Simulation summary

CoP3O9 [Pccn] by r2SCAN+U → average partial charge on cobalt by Bader partitioning 1.95 e, average partial charge on phosphorus by Bader partitioning 3.90 e, average partial charge on oxygen by Bader partitioning -1.52 e
scheelite-type europium(II) tungstate by r²SCAN → calculated bandgap energy 0.3 eV
SrLaGe2 [Pmc2_1] by r²SCAN → bulk modulus B0 53 GPa
MgHfAu2 [P4/mmm] by r²SCAN → volume magnetization μ0M 0.094 T, spin polarization at the Fermi level 23 %
PbMn3I8 [R-3m] by r2SCAN+U+rVV10 → absolute value of the spin moment μS at the Mn site (SOC included) 4.65 μ_B
NbPd5Al [P4/mmm] by r²SCAN → Nb-4d N(EF) per eV per Nb atom 1.00, Pd-4d N(EF) per eV per Pd atom 0.081, Al-3p N(EF) per eV per Al atom 0.11
Zr6Bi2P [P-62m] by r²SCAN → Vzz at the Bi nucleus 3.46 ×10²¹ V/m², bismuth electric field gradient (EFG) asymmetry parameter 0.00, absolute value of the nuclear quadrupole coupling constant of bismuth 35.3 MHz, highest NQR transition frequency for Bi 5.89 MHz, Vzz at the P nucleus -2.02 ×10²¹ V/m², phosphorus electric field gradient (EFG) asymmetry parameter 0.00
MgPt5Ge [P4/mmm] by r²SCAN → imaginary part of the interband dielectric function at 0.5 eV 34, imaginary part of the interband dielectric function at 0.75 eV 41, imaginary part of the interband dielectric function at 1 eV 30, imaginary part of the interband dielectric function at 1.25 eV 27, imaginary part of the interband dielectric function at 1.5 eV 37, imaginary part of the interband dielectric function at 2 eV 25
Cu2P3O9 [Cmcm] by r²SCAN → total magnetic moment per atom 0.1 Bohr magnetons per atom
Ti2ON2 [P1] by r2SCAN shifted to the HSE06 gap → refractive index at 589 nm in a direction 49° from the a axis 3.29, refractive index at 589 nm in a direction 44° from the a axis 3.38, index of refraction at 589 nm along a principal axis tilted 39° from b 3.41
BaPtGeO6 [P312] by r²SCAN → electron occupation of the 5p subshell per barium atom 5.9, occupied Ba 5p band center relative to the valence band maximum -10.73 eV, electron occupation of the 5d subshell per platinum atom 7.1, occupied Pt 5d band center relative to the valence band maximum -5.05 eV, electron occupation of the 4s subshell per germanium atom 0.6, occupied Ge 4s band center relative to the valence band maximum -7.34 eV
CsRb2Au3 [P4/mmm] by r2SCAN shifted to the HSE06 gap with spin–orbit coupling → n(0) 2.55, high-frequency dielectric constant ε∞ 6.51, refractive index at 589 nm 3.22, birefringence in the long-wavelength limit 0.026, birefringence value (Δn) at λ = 589 nm 0.030, photon energy at which the direct absorption coefficient reaches 1 μm⁻¹ 1.52 eV